First-principles data

crystal; symmetry; system; method; remark; result
hafnium tin sulfide Hf3SnS8; P-3m1; (0001) plane strained biaxially by +3%; PBE+D3(BJ); -; cell volume per atom 23 Å³/atom
Au-Li-Zn compound AuLiZn2; Fm-3m; with the lattice vectors of AuScZn2; DFT-PBE; -; "density of states within about 0.2 eV of the Fermi energy 0.277 states/eV per atom; mean carrier speed at the Fermi energy 11.89 10⁵ m/s; modulus of rigidity (Hill average) 17.92 GPa; Young's modulus E in the Hill approximation 47.93 GPa; elastic stiffness c11 53.55 GPa; elastic stiffness c12 46.88 GPa"
tungsten titanium silicide WTiSi4; C2/m; -; BLYP; -; heat of formation 0.0 eV per atom
Al4Ti8CN3; P-3m1; (10-10) plane strained biaxially by +1.5%; PET-OMat-S (machine-learned potential); -; cell volume per atom 14 Å³/atom
AgBP2S6; -; two-dimensional crystal, biaxial in-plane strain ε = -1.5%; DFT-PBE; without LO-TO splitting; ω_max(Γ) 678 cm-1
ZnBeSTe; Cm; (001) plane strained biaxially by -1.6%; DFT-PBEsol; -; cell volume per atom 20 Å³/atom
Ni2PClBr2; -; two-dimensional crystal, uniaxial strain of -3% in the sheet plane, transverse to the shortest primitive vector; RPBE; doubtful; E(ε) − E(0) 4.435 meV per atom
Mo3TaS5Te3; Pm; (001) plane strained biaxially by -1.2%; PBE+D3(BJ); -; "density of states within about 0.4 eV of the Fermi energy 0.287 states/eV per atom; E(ε) − E(0) 3.982 meV per atom; mean in-plane stress (negative in compression) -2.610 GPa"
MoNbS3Se; P3m1; under uniaxial strain of -1% in the [1-100] direction; GFN1-xTB (tight binding); -; "density of states within about 0.2 eV of the Fermi energy 0.778 states/eV per atom; E(ε) − E(0) 0.571 meV per atom; uniaxial stress σ (positive in tension) -1.206 GPa"
strontium ruthenium bismuth oxide Sr2RuBiO6; P4/mmm; -; SevenNet-l3i5 (machine-learned potential); -; lowest optical phonon frequency at Γ (imaginary shown as negative) -177.0 cm-1
Te2Se7; P1; external pressure of 1 GPa; HSE06@PBE; -; theoretical bandgap 0.6 eV
GeSc2Se2Te2; -; two-dimensional crystal; DFT-PBE; -; density of states within about 0.2 eV of the Fermi energy 0.279 states/eV per atom
ScSi2TaO8; I-4; -; RPBE; doubtful; electron band mass 5.28 m_0
molybdenum zirconium nitride MoZrN2; P4/mmm; -; vdW-DF; -; heat of formation -1.1 eV per atom
Ti2Ta3Nb3C4; P3m1; -; DFT-r2SCAN; doubtful; density of states within about 0.4 eV of the Fermi energy 0.507 states/eV per atom
Hg8S5Se3; P3m1; -; PET-OMat-S (machine-learned potential); -; heat of formation -0.1 eV per atom